* LiFe3Ni3P4 (P-6m2): r2SCAN meta-GGA highest magnetic moment on any atom 2.31 Bohr magnetons, μ0M 0.00 T, magnitude of the spin polarisation P at the Fermi energy 0.00 %, magnetic energy difference ΔE = E_other − EFM (lowest-energy other order) -47 meV per magnetic atom